DFT results

According to r²SCAN, Hf₀.₅Zr₀.₅O₂:Sc (Pca2₁, 12.5% cation-site substitution, 3.12% of O sites vacant for charge balance) ((111) film at 0% biaxial strain, one quasi-random Hf14Zr14Sc4O62 cell, single domain, axis 1 the long one and 3 along the polarization as counted from fluorite) (remark: not checked against measurements) has an elastic stiffness coefficient c44 (Voigt notation) of 69 GPa, an elastic stiffness coefficient c55 (Voigt notation) of 55 GPa and an elastic stiffness coefficient c66 (Voigt notation) of 90 GPa.

According to HSE06, polar orthorhombic (Pca21) Hf0.5Zr0.5O2 with Pb on 9.38% of the cation sites and compensating vacancies on 4.69% of the O sites (stress-free, one quasi-random Zr15Hf14Pb3O61 cell, single domain, axis 1 the long one and 3 along the polarization as counted from fluorite) (remark: not checked against measurements) has an elastic stiffness coefficient c44 (Voigt notation) of 78 GPa, an elastic stiffness coefficient c55 (Voigt notation) of 56 GPa and an elastic stiffness coefficient c66 (Voigt notation) of 84 GPa.

According to PBEsol, Y/Nb co-substituted Pca2₁ HfO₂ (Y on 6.25% of cation sites, Nb on 6.25% of cation sites) ((001) film at +2% biaxial strain, one quasi-random Hf28Y2Nb2O64 cell, single domain, axis 1 the long one and 3 along the polarization as counted from fluorite) (remark: not checked against measurements) has an elastic stiffness coefficient c44 (Voigt notation) of 82 GPa, an elastic stiffness coefficient c55 (Voigt notation) of 66 GPa and an elastic stiffness coefficient c66 (Voigt notation) of 103 GPa.

At the r2SCAN+rVV10 level, polar orthorhombic (Pca21) ZrO2 ((011) film at +1% biaxial strain, single domain, axis 1 the long one and 3 along the polarization as counted from fluorite) (remark: not checked against measurements) shows an elastic stiffness coefficient c44 (Voigt notation) of 87 GPa, an elastic stiffness coefficient c55 (Voigt notation) of 82 GPa and an elastic stiffness coefficient c66 (Voigt notation) of 120 GPa.

According to HSE06, polar Pca2₁ Hf₀.₅Zr₀.₅O₂ with cation-site Al and anion-site F fractions of 3.12% and 1.56% respectively (stress-free, one quasi-random Zr16Hf15AlO63F cell, single domain, axis 1 the long one and 3 along the polarization as counted from fluorite) (remark: not checked against measurements) has an elastic stiffness coefficient c44 (Voigt notation) of 90 GPa, an elastic stiffness coefficient c55 (Voigt notation) of 79 GPa and an elastic stiffness coefficient c66 (Voigt notation) of 119 GPa.

According to r2SCAN+rVV10, HfO₂:Ba (Pca2₁, 3.12% cation-site substitution, 1.56% of O sites vacant for charge balance) ((111) film at -1% biaxial strain, one quasi-random Hf31BaO63 cell, single domain, axis 1 the long one and 3 along the polarization as counted from fluorite) (remark: not checked against measurements) has an elastic stiffness coefficient c44 (Voigt notation) of 97 GPa, an elastic stiffness coefficient c55 (Voigt notation) of 98 GPa and an elastic stiffness coefficient c66 (Voigt notation) of 133 GPa.

According to r2SCAN+rVV10, HfO₂:Al (Pca2₁, 6.25% cation-site substitution, 1.56% of O sites vacant for charge balance) ((111) film at +2% biaxial strain, one quasi-random Hf30Al2O63 cell, single domain, axis 1 the long one and 3 along the polarization as counted from fluorite) (remark: not checked against measurements) has an elastic stiffness coefficient c44 (Voigt notation) of 75 GPa, an elastic stiffness coefficient c55 (Voigt notation) of 27 GPa and an elastic stiffness coefficient c66 (Voigt notation) of 96 GPa.

According to PBEsol, Hf₀.₅Zr₀.₅O₂:Er (Pca2₁, 6.25% cation-site substitution, 1.56% of O sites vacant for charge balance) ((111) film at +2% biaxial strain, one quasi-random Hf15Zr15Er2O63 cell, single domain, axis 1 the long one and 3 along the polarization as counted from fluorite) (remark: not checked against measurements) has an elastic stiffness coefficient c44 (Voigt notation) of 73 GPa, an elastic stiffness coefficient c55 (Voigt notation) of 54 GPa and an elastic stiffness coefficient c66 (Voigt notation) of 94 GPa.

At the r2SCAN+rVV10 level, polar orthorhombic (Pca21) ZrO2 with Zn on 3.12% of the cation sites and compensating vacancies on 1.56% of the O sites ((001) film at 0% biaxial strain, one quasi-random Zr31ZnO63 cell, single domain, axis 1 the long one and 3 along the polarization as counted from fluorite) (remark: not checked against measurements) shows an elastic stiffness coefficient c44 (Voigt notation) of 80 GPa, an elastic stiffness coefficient c55 (Voigt notation) of 79 GPa and an elastic stiffness coefficient c66 (Voigt notation) of 114 GPa.

According to r2SCAN+rVV10, polar orthorhombic (Pca21) HfO2 with Y on 6.25% of the cation sites and Ta on 6.25% of the cation sites ((001) film at -2% biaxial strain, one quasi-random Hf28Y2Ta2O64 cell, single domain, axis 1 the long one and 3 along the polarization as counted from fluorite) (remark: not checked against measurements) has an elastic stiffness coefficient c44 (Voigt notation) of 99 GPa, an elastic stiffness coefficient c55 (Voigt notation) of 108 GPa and an elastic stiffness coefficient c66 (Voigt notation) of 156 GPa.

According to PBEsol, ZrO₂:Al (Pca2₁, 6.25% cation-site substitution, 1.56% of O sites vacant for charge balance) ((001) film at -2% biaxial strain, one quasi-random Zr30Al2O63 cell, single domain, axis 1 the long one and 3 along the polarization as counted from fluorite) (remark: not checked against measurements) has an elastic stiffness coefficient c44 (Voigt notation) of 67 GPa, an elastic stiffness coefficient c55 (Voigt notation) of 68 GPa and an elastic stiffness coefficient c66 (Voigt notation) of 110 GPa.

According to r²SCAN, polar orthorhombic (Pca2_1) Hf₀.₅Zr₀.₅O₂, Ge on 3.12% of cation sites, uncompensated O vacancies on 3.12% of O sites (stress-free, one quasi-random Zr16Hf15GeO62 cell, single domain, axis 1 the long one and 3 along the polarization as counted from fluorite) (remark: not checked against measurements) has an elastic stiffness coefficient c44 (Voigt notation) of 85 GPa, an elastic stiffness coefficient c55 (Voigt notation) of 81 GPa and an elastic stiffness coefficient c66 (Voigt notation) of 113 GPa.